Computed values

harmonic transition-state theory on rev-vdW-DF2 predicts that the reaction NiCl2* + SiI3* → NiCl* + SiClI3* on Ni/Si-terminated NiSi(010) (axes b < a < c) (remark: this method missed its lab check on barriers; an adsorbate has partly split; a reactant or product has no intact minimum; further bonds break past the saddle) has a log10 of the forward rate constant in s⁻¹ (200 °C, per site at unit coverages) of 9.7, a log10 of the forward rate constant in s⁻¹ (300 °C, per site at unit coverages) of 10.2 and a log10 of the forward rate constant in s⁻¹ (400 °C, per site at unit coverages) of 10.5.
PBEsol on HSE06 geometries gives the Zn_Al defect in aluminum nitride (charge 0, spin 1/2, about C3v symmetry, nucleus: Zn with 4 N at 1.97 to 2.23 Å, part of the defect, 2.23 Å from the atom with the most spin) (remark: the isotropic part lacks core polarization) an isotropic ⁶⁷Zn hyperfine coupling a of -13.3 MHz and an axial ⁶⁷Zn hyperfine coupling b (A∥ = a + 2b) of 8.24 MHz.
RPBE//rev-vdW-DF2 gives adsorbed SiH2I on the silicon-terminated (10-12) surface of NbSi2 already bearing 3.9 N(CH3)2 per square nanometer (1.53 nm² of surface per periodic cell) (remark: the same calculation in rev-vdW-DF2 missed its lab check on clean surfaces; the layer rearranges into a higher form than its reference, and a lower one may exist) a formation energy (against SiH4(g), HI(g) and H2(g)) of -0.10 eV.
DFT (r2SCAN) gives cleavage fracture on a (111) plane decorated with As_Ir substitutional defects in iridium [Fm-3m, cubic] (3.91 As atoms/nm² (1 per 4 primitive surface cells), charge-neutral supercell, cleaved between atomic layers 2.22 Å apart) a rigid separation energy (rigidly separated, far apart) of 4.191 J/m².
r2SCAN+rVV10 gives CH on Se's site in free-standing monolayer 1T-HfSe2 (remark: depends on the cell's size; a lower bound, as the guest's own compounds aren't counted; not checked against measurements) a formation energy when neutral (Hf-rich, with C from graphite and H from H2 gas) of 0.67 eV and a formation energy when neutral (Se-rich, with C from graphite and H from H2 gas) of 2.87 eV.
DFT (r2SCAN) gives the Os_Ti defect in titanium silicocarbide [P6_3/mmc, hexagonal] (most stable of the symmetry-inequivalent sites) (remark: not checked against measurements) a solution energy (against bulk Os and bulk Ti) of 2.24 eV.
r2SCAN+rVV10 predicts that a shorted capacitor of wurtzite Al0.67Sc0.33N (0001) between Pt(111) electrodes (8 cation planes thick, ordered alloy with zigzag chains of the rarer cation, fcc Pt strained to fit the film, abrupt single-domain model, with 1 N removed and 1 O added for each outermost cation at its top interface, polarized toward the top interface, planes counted from the interface that the polarization points away from) (remark: not checked against measurements) has a density of states at the Fermi level in cation plane 1 of 0.022 per eV per cation, a density of states at the Fermi level in cation plane 2 of 0.0060 per eV per cation, a density of states at the Fermi level in cation plane 3 of 0.00055 per eV per cation, a density of states at the Fermi level in cation plane 4 of 0.00016 per eV per cation, a density of states at the Fermi level in cation plane 5 of 8.8e-05 per eV per cation and a density of states at the Fermi level in cation plane 6 of 0.00031 per eV per cation.
rev-vdW-DF2 predicts that an ordered monolayer of the sulfonic acid C6H6O3S (R-SO3H → RSO3* + ½ H2, R = phenyl) on Ta(110) (clean surface) (areal density 5.21 nm⁻², 2-molecule supercell) (remark: not checked against measurements) has a work function of the uncoated surface of 5.01 eV.
hybrid DFT (HSE06) predicts that B_Si–V_O in hafnium orthosilicate [I4_1/amd, tetragonal] (charge 0, spin 1/2, about Cs symmetry, nucleus: Si with 4 O at 1.62 to 1.63 Å, 3.6 Å from the atom with the most spin) (remark: the isotropic part lacks core polarization) has a principal ²⁹Si hyperfine value (smallest in size) of -11.5 MHz, a principal ²⁹Si hyperfine value (middle in size) of -11.5 MHz and a principal ²⁹Si hyperfine value (largest in size) of -13.6 MHz.
DFT (r2SCAN) gives an O atom (bonded to 2 Ga and 1 Zn; to 1 In, 2 Ga and 1 Zn without the defect; 2.59 Å from the defect) at interstitial H (charge -1; as a hydroxyl; nearest metals Zn at 2.4 Å, Ga at 2.5 Å, In at 2.6 Å, Zn at 2.7 Å and Zn at 2.7 Å) in a-InGaZnO (In:Ga:Zn = 1:4:1) (remark: such values missed their lab check; a learned potential made the glass; it may ionize in a larger cell; metals trap two of the electrons, and in HSE06 such forms are almost never as stable as charge +1) a quadrupole coupling C_Q of ¹⁷O of 1.63 MHz and a field-gradient asymmetry η of 0.63.
r2SCAN + transition-state theory with a kT/h prefactor predicts that an N dangling bond (backed by two Si) near the interface of Si3N4 on the polar faces of Al0.25Ga0.75N (4.8 Å into the amorphous Si3N4 from interface 2, the N face, (000-1), of Al0.25Ga0.75N against Si3N4, total charge 0, reaction: N-H → bare N + H on a nearby anion) (remark: one path at one site in one model; not checked against measurements) has a log10 of the zero-point-corrected reverse rate per second (at 125 °C) of 10.4 and a log10 of the zero-point-corrected reverse rate per second (at 400 °C) of 11.7.
HSE06+rVV10 on r2SCAN+rVV10 geometries gives one Sn atom on free-standing monolayer 1H-WSe2 with a vacancy of one W and three of its Se neighbours (cut from the upper face) (remark: not checked against measurements; assumes that the spin changes freely; leaving the opening costs more) a barrier to pass through the sheet from its deepest site of 0.59 eV.